When orthorhombic GeWZr (space group Ima2) is calculated with MS2, the DOS within ~0.2 eV of EF is 0.523 states/eV per atom. We ran PBE on rutile titanium(IV) oxide (space group P4_2/mnm) and found that its calculated bandgap energy is 1.79 eV. Experiment gives it a band gap of 3.0 eV (rutile). When MgCu2O3 (space group P3m1) is calculated with RPBE (remark: doubtful), the DOS within ~0.4 eV of EF is 0.856 states/eV per atom. We ran PBEsol on orthorhombic ordered Sn0.25Ge0.75O2 (space group Cmmm) (-1.5% uniaxial strain along [001]) and found that its conduction-band effective mass is 0.18 m0. When orthorhombic silver gallium ditelluride (space group Fdd2) is calculated with PBEsol, the cell length a is 8.860 Å, the b lattice parameter is 8.863 Å, the c-axis lattice parameter is 12.13 Å, the density is 6.038 g/cm³ and the ⟨dNN⟩ is 2.661 Å. When AgGaTe2 (chalcopyrite, I-42d) is measured, the density is 6.05 g/cm³ (X-ray). We ran vdW-DF-cx on W4S5Se3 (space group P3m1) (remark: doubtful) and found that its conduction-band effective mass is 0.45 m0. We ran PW91 on monoclinic NbO4W (space group P2_1/c) (at 4 GPa) and found that its DOS within ~0.4 eV of EF is 0.920 states/eV per atom. We ran PBE+D3 on cubic HgSr (space group Pm-3m) (on the lattice of CaHg) and found that its DOS within ~0.2 eV of EF is 0.530 states/eV per atom, its average Fermi velocity is 7.092 10⁵ m/s, its Hill-averaged shear modulus GH is 28.87 GPa, its aggregate Young's modulus Y (VRH) is 75.66 GPa, its elastic constant C11 is 90.81 GPa and its elastic constant C12 is 54.28 GPa. We ran vdW-DF-C09 on FeNiB2 (space group Amm2) (-1% uniaxial strain along [010]) and found that its magnetic moment per atom is 0.20 μB per atom. When In5AlP4As2 (space group P3m1) is calculated with HSE06@PBE, the calculated bandgap energy is 1.12 eV. When rhombohedral ordered Ba0.25Sr0.75F2 (space group R-3m) is calculated with WC (remark: doubtful), the harmonic average of the effective mass of holes over crystal directions is 2.857 m0. We ran PBEsol on Cd2Hg3ZnTe6 (space group P3m1) (P3m1 order with 30% unlike pairs) and found that its enthalpy of formation is -0.25 eV/atom. When orthorhombic Ag3BrCl2 (space group Immm) is calculated with PBEsol (remark: doubtful: it includes the strain energy of another functional's geometry), the enthalpy of formation is -0.38 eV/atom. When rhombohedral AlAs4Ga6P3 (space group R3m) (+3% uniaxial strain along [11-20], other dimensions held) is calculated with r2SCAN, the conduction-band effective mass is 0.19 m0. When monoclinic HfPtS4 (space group P2/m) is calculated with PBE+D3(BJ), the volume is 19.7 Å³/atom. We ran TPSS on rhombohedral BaNi2O8Sb2 (space group R3) and found that its magnetic moment per atom is 0.00 μB per atom. We ran PBEsol on Sc2GaN3 (space group P-3m1) (-0.8% uniaxial strain along [11-20]) and found that its mean lateral strain ε_lat is 0.214 %. We ran PBE on Hf6Ni7Ga8Al8 (space group Fm-3m) and found that its enthalpy of formation is -0.51 eV/atom. We ran WC on CaB6 (space group Pm-3m) and found that its enthalpy of formation is -0.40 eV/atom. When it is measured, the formation enthalpy is -28.6 kcal/mol (298 K). We ran PBEsol on orthorhombic MgO2Sr (space group Pnma) (remark: doubtful: this method may have relaxed the cell to another structure than the given one) and found that its conduction-band effective mass is 0.35 m0. We ran MACE-MPA-0 (machine-learned potential) on orthorhombic KRbTe3 (space group Cmc2_1) and found that its Hill-averaged shear modulus GH is 5.75 GPa, its aggregate Young's modulus Y (VRH) is 14.98 GPa, its Hill-averaged Poisson ratio is 0.302, its longitudinal acoustic velocity (polycrystalline average) is 2.268 km/s, its aggregate shear-wave velocity VS is 1.208 km/s and its θD from the mean sound velocity is 114.9 K. We ran LDA on trigonal BiCuFN (space group P3m1) (remark: doubtful: it includes the strain energy of another functional's geometry) and found that its enthalpy of formation is -0.31 eV/atom. When Co2RuAl (space group Fm-3m) is calculated with PET-OMat-S (machine-learned potential) (remark: without LO-TO splitting), the maximum zone-center phonon frequency (no LO-TO splitting) is 306 cm⁻¹. We ran PBEsol on cubic ordered Sn0.5Si0.5O2 (space group F-43m) and found that its calculated Eg^dir is 2.748 eV. We ran rev-vdW-DF2 on ZrSe3 (space group P21/m) (+1.5% uniaxial strain along [100]) and found that its strain energy is 1.319 meV atom⁻¹ and its stress along the uniaxial loading direction (positive for tension) is 1.295 GPa. We ran LDA on tetragonal InLiO (space group P4/mmm) (at 7.5 GPa) (remark: without LO-TO splitting) and found that its maximum zone-center phonon frequency (no LO-TO splitting) is 416 cm⁻¹. When CuAu-I Ga0.5Al0.5As (+2% uniaxial strain along [001]) is calculated with PW91, the calculated Eg^dir is 1.103 eV. We ran LDA on monoclinic Pb2Se4Si (space group P2_1/c) (+0.75% biaxial strain in the (001) plane) and found that its calculated bandgap energy is 1.41 eV. We ran PBE+U on Pb2ZrTiO6 (space group Amm2) (-2.25% biaxial strain in the (001) plane, other dimensions held) (remark: doubtful) and found that its harmonic average of the effective mass of holes over crystal directions is 0.542 m0. We ran PBEsol on TiSnSi2O8 (space group P3) (at 3 GPa) and found that its relative volume change is -8.984 %. We ran PBEsol on orthorhombic Ge2NbSi2Ti (space group F222) (on the lattice of TiVGe2Si2) and found that its DOS within ~0.2 eV of EF is 0.247 states/eV per atom. We ran PBE on LaY3Al8 (space group P-4m2) and found that its volume is 20.9 Å³/atom.